DFT results

[r2SCAN meta-GGA] HfO₈TiV₂ (Pm, #6): magnetic moment = 0.17 μ_B/atom